DFT results

formula; symmetry; system; theory; remark; result
TiN; Fm-3m; randomly placed C atoms on N sites, 5.8 per 100 lattice sites, or 12% of the N sites, atoms at rest, averaged over directions; LDA + Kubo-Greenwood on PBEsol geometries; not checked against measurements; "residual resistivity ρ0 3.7 μΩ·cm; residual electrical resistivity normalized by defect concentration 0.64 μΩ cm per % of sites"
amorphous solid Al₃Zr; -; rapidly cooled from the melt, vibrations excluded; PBEsol + Kubo-Greenwood; "the same calculation in r2SCAN missed its lab check on glasses; a learned potential made the glass"; residual resistivity 162 μΩ·cm
RhAl; Pm3̄m; randomly placed interstitial O atoms, mean over directions with stationary atoms, 11.8 defects for every 100 sites of the host lattice; LDA + Kubo-Greenwood on PBEsol geometries; "not checked against measurements; not fully relaxed"; "residual resistivity ρ0 232 μΩ·cm; residual electrical resistivity normalized by defect concentration 20 μΩ cm per % of sites"
CoSi; P213; randomly placed C atoms on Si sites, 12.0 per 100 lattice sites, or 24% of the Si sites, atoms at rest, averaged over directions; r2SCAN + Kubo-Greenwood on PBEsol geometries; "not checked against measurements; unreliable and perhaps mostly an artifact, as the method gives even the perfect crystal a sizable resistivity; the host has few or slow carriers, so it may be off severalfold; many defects may have changed form on relaxing; not fully relaxed"; "residual resistivity ρ0 441 μΩ·cm; residual electrical resistivity normalized by defect concentration 37 μΩ cm per % of sites"
W; Im3̄m; randomly placed Al atoms on W sites, mean over directions with stationary atoms, 3.0 defects for every 100 sites of the host lattice; LDA + Kubo-Greenwood on PBEsol geometries; "not checked against measurements; spin-orbit coupling, which is left out, would probably raise it"; "residual resistivity ρ0 20.9 μΩ·cm; residual electrical resistivity normalized by defect concentration 7.0 μΩ cm per % of sites"
Ta; Im3̄m; randomly placed interstitial N atoms, mean over directions with stationary atoms, 12.0 defects for every 100 sites of the host lattice; PBEsol + Kubo-Greenwood; not checked against measurements; "residual resistivity ρ0 59.9 μΩ·cm; residual electrical resistivity normalized by defect concentration 5.0 μΩ cm per % of sites"
CaSi₂; R3̄m; randomly placed Ca atoms on Si sites, mean over directions with stationary atoms, defect-to-lattice-site ratio 6.1:100, or 9% of the silicon positions; LDA + Kubo-Greenwood on PBEsol geometries; "not checked against measurements; the true value may be far higher, owing to localization; the lattice partly rebuilt itself on relaxing; a cell changed shape, which a film might not allow"; "residual resistivity ρ0 385 μΩ·cm; residual electrical resistivity normalized by defect concentration 64 μΩ cm per % of sites"
Al₃Nb; I4/mmm; randomly placed interstitial O atoms, D0_22 phase, defect concentration 12.0 per 100 lattice sites, no lattice vibrations, isotropic average; r2SCAN + Kubo-Greenwood on PBEsol geometries; "not checked against measurements; the cells have too few levels near the Fermi level for a sure extrapolation; the true value may be far higher, owing to localization; the host has few or slow carriers, so it may be off severalfold; functionals differ widely on it"; "residual resistivity ρ0 789 μΩ·cm; residual electrical resistivity normalized by defect concentration 66 μΩ cm per % of sites"
Al2Ca; Fd-3m; randomly placed Ca vacancies, 5.9 per 100 lattice sites, or 18% of the Ca sites, atoms at rest, averaged over directions; LDA + Kubo-Greenwood on PBEsol geometries; not checked against measurements; "residual resistivity ρ0 21.0 μΩ·cm; residual electrical resistivity normalized by defect concentration 3.6 μΩ cm per % of sites"
Al₃Ti; I4/mmm; randomly placed Ti vacancies, 6.2 point defects per 100 sites of the D0₂₂ lattice, corresponding to 25% of the titanium sites, atomic motion neglected, mean over crystal directions; LDA + Kubo-Greenwood on PBEsol geometries; not checked against measurements; "residual resistivity ρ0 138 μΩ·cm; residual electrical resistivity normalized by defect concentration 22 μΩ cm per % of sites"
amorphous solid W₃₆Si₅₄N₁₀; -; rapidly cooled from the melt, vibrations excluded; PBEsol + Kubo-Greenwood; "the same calculation in r2SCAN missed its lab check on glasses; the true value may be far higher, owing to localization; such Si-rich glasses come out far too low; a learned potential made the glass"; residual resistivity 281 μΩ·cm
TiC; Fm3̄m; randomly placed Si atoms on Ti sites, mean over directions with stationary atoms, defect-to-lattice-site ratio 5.8:100, or 12% of the titanium positions; PBEsol + Kubo-Greenwood; "not checked against measurements; the extrapolation to zero broadening is over 20% unsure; may be somewhat high, as the method gives the perfect crystal a resistivity too; functionals differ widely on it"; "residual resistivity ρ0 32.0 μΩ·cm; residual electrical resistivity normalized by defect concentration 5.5 μΩ cm per % of sites"
Ti; P6₃/mmc; randomly placed interstitial N atoms, mean over directions with stationary atoms, 6.2 defects for every 100 sites of the host lattice; LDA + Kubo-Greenwood on PBEsol geometries; "not checked against measurements; the extrapolation to zero broadening is over 20% unsure"; "residual resistivity ρ0 65.9 μΩ·cm; residual electrical resistivity normalized by defect concentration 11 μΩ cm per % of sites"
NiSi; Pnma; randomly placed B atoms on Si sites, mean over directions with stationary atoms, defect-to-lattice-site ratio 3.1:100, or 6% of the silicon positions; LDA + Kubo-Greenwood on PBEsol geometries; "not checked against measurements; the extrapolation to zero broadening is over 20% unsure"; "residual resistivity ρ0 10.4 μΩ·cm; residual electrical resistivity normalized by defect concentration 3.3 μΩ cm per % of sites"
IrSi; Pnma; antisite disorder, long-range order parameter 0.76, where 1 is ordered and 0 random, atoms at rest, averaged over directions; PBEsol + Kubo-Greenwood; "not checked against measurements; the true value may be far higher, owing to localization; part may come from the host's own distortion; the lattice partly rebuilt itself on relaxing; a cell changed shape, which a film might not allow"; residual resistivity ρ0 329 μΩ·cm
amorphous solid Pt₂Al₃; -; rapidly cooled from the melt, vibrations excluded; LDA + Kubo-Greenwood on PBEsol geometries; "the same calculation in r2SCAN missed its lab check on glasses; a learned potential made the glass"; residual resistivity 149 μΩ·cm
WSi₂; I4/mmm; randomly placed W atoms on Si sites, mean over directions with stationary atoms, defect-to-lattice-site ratio 12.2:100, or 18% of the silicon positions; LDA + Kubo-Greenwood on PBEsol geometries; "not checked against measurements; the true value may be far higher, owing to localization; the host has few or slow carriers, so it may be off severalfold; spin-orbit coupling, which is left out, would probably raise it; a cell changed shape, which a film might not allow"; "residual resistivity ρ0 288 μΩ·cm; residual electrical resistivity normalized by defect concentration 24 μΩ cm per % of sites"
Ta₂N; P3̄m1; randomly placed H atoms on N sites, mean over directions with stationary atoms, defect-to-lattice-site ratio 3.0:100, or 9% of the nitrogen positions; r2SCAN + Kubo-Greenwood on PBEsol geometries; not checked against measurements; "residual resistivity ρ0 37.6 μΩ·cm; residual electrical resistivity normalized by defect concentration 12 μΩ cm per % of sites"
NbSi2; P6222; randomly placed interstitial O atoms, 5.8 per 100 lattice sites, atoms at rest, averaged over directions; PBEsol + Kubo-Greenwood; not checked against measurements; "residual resistivity ρ0 199 μΩ·cm; residual electrical resistivity normalized by defect concentration 34 μΩ cm per % of sites"
TiSi₂; Cmcm; randomly placed Si vacancies, mean over directions with stationary atoms, defect-to-lattice-site ratio 3.0:100, or 5% of the silicon positions; PBEsol + Kubo-Greenwood; not checked against measurements; "residual resistivity ρ0 125 μΩ·cm; residual electrical resistivity normalized by defect concentration 41 μΩ cm per % of sites"
W₂N; I4₁/amd; randomly placed N vacancies, mean over directions with stationary atoms, defect-to-lattice-site ratio 12.0:100, or 36% of the nitrogen positions; r2SCAN + Kubo-Greenwood on PBEsol geometries; not checked against measurements; "residual resistivity ρ0 93.4 μΩ·cm; residual electrical resistivity normalized by defect concentration 7.8 μΩ cm per % of sites"
amorphous solid Rh₂₀Si₈₀; -; rapidly cooled from the melt, vibrations excluded; r2SCAN + Kubo-Greenwood on PBEsol geometries; "this method missed its lab check on glasses; such Si-rich glasses come out far too low; a learned potential made the glass"; residual resistivity 299 μΩ·cm
ZrN; Fm3̄m; randomly placed Cl atoms on N sites, mean over directions with stationary atoms, defect-to-lattice-site ratio 2.9:100, or 6% of the nitrogen positions; PBEsol + Kubo-Greenwood; not checked against measurements; "residual resistivity ρ0 16.7 μΩ·cm; residual electrical resistivity normalized by defect concentration 5.8 μΩ cm per % of sites"
Ir; Fm3̄m; randomly placed interstitial H atoms, mean over directions with stationary atoms, 5.8 defects for every 100 sites of the host lattice; r2SCAN + Kubo-Greenwood on PBEsol geometries; "not checked against measurements; the extrapolation to zero broadening is over 20% unsure; spin-orbit coupling, which is left out, would probably raise it"; "residual resistivity ρ0 1.3 μΩ·cm; residual electrical resistivity normalized by defect concentration 0.23 μΩ cm per % of sites"
MoSi₂; I4/mmm; randomly placed interstitial O atoms, mean over directions with stationary atoms, 12.2 defects for every 100 sites of the host lattice; r2SCAN + Kubo-Greenwood on PBEsol geometries; "not checked against measurements; the cells have too few levels near the Fermi level for a sure extrapolation; the true value may be far higher, owing to localization; it may even be an insulator; the host has few or slow carriers, so it may be off severalfold; a cell changed shape, which a film might not allow; not fully relaxed"; "residual resistivity ρ0 1090 μΩ·cm; residual electrical resistivity normalized by defect concentration 90 μΩ cm per % of sites"
CuAl₂; I4/mcm; randomly placed Cu atoms on Al sites, mean over directions with stationary atoms, defect-to-lattice-site ratio 11.9:100, or 18% of the aluminum positions; LDA + Kubo-Greenwood on PBEsol geometries; "not checked against measurements; over 15% unsure, as the sampled cells differ; the lattice partly rebuilt itself on relaxing; a cell changed shape, which a film might not allow"; "residual resistivity ρ0 21.8 μΩ·cm; residual electrical resistivity normalized by defect concentration 1.8 μΩ cm per % of sites"
HfSi₂; Cmcm; randomly placed Hf vacancies, mean over directions with stationary atoms, defect-to-lattice-site ratio 5.9:100, or 18% of the hafnium positions; PBEsol + Kubo-Greenwood; not checked against measurements; "residual resistivity ρ0 129 μΩ·cm; residual electrical resistivity normalized by defect concentration 22 μΩ cm per % of sites"
amorphous solid Ti₅₄B₃₆N₁₀; -; rapidly cooled from the melt, vibrations excluded; r2SCAN + Kubo-Greenwood on PBEsol geometries; "this method missed its lab check on glasses; some light atoms bonded to each other; a learned potential made the glass"; residual resistivity 218 μΩ·cm
ZrAl; Cmcm; randomly placed Zr atoms on Al sites, mean over directions with stationary atoms, defect-to-lattice-site ratio 6.2:100, or 12% of the aluminum positions; LDA + Kubo-Greenwood on PBEsol geometries; not checked against measurements; "residual resistivity ρ0 131 μΩ·cm; residual electrical resistivity normalized by defect concentration 21 μΩ cm per % of sites"
amorphous solid VSi₂; -; rapidly cooled from the melt, vibrations excluded; r2SCAN + Kubo-Greenwood on PBEsol geometries; "this method missed its lab check on glasses; such Si-rich glasses come out far too low; not fully relaxed; a learned potential made the glass"; residual resistivity 208 μΩ·cm
IrAl; Pm3̄m; randomly placed Al atoms on Ir sites, mean over directions with stationary atoms, defect-to-lattice-site ratio 6.1:100, or 12% of the iridium positions; LDA + Kubo-Greenwood on PBEsol geometries; "not checked against measurements; over 15% unsure, as the sampled cells differ; the extrapolation to zero broadening is over 20% unsure; spin-orbit coupling, which is left out, would probably raise it"; "residual resistivity ρ0 90.5 μΩ·cm; residual electrical resistivity normalized by defect concentration 15 μΩ cm per % of sites"
WC; P-6m2; randomly placed B atoms on C sites, 2.9 per 100 lattice sites, or 6% of the C sites, atoms at rest, averaged over directions; r2SCAN + Kubo-Greenwood on PBEsol geometries; "not checked against measurements; over 15% unsure, as the sampled cells differ; the extrapolation to zero broadening is over 20% unsure"; "residual resistivity ρ0 11.2 μΩ·cm; residual electrical resistivity normalized by defect concentration 3.8 μΩ cm per % of sites"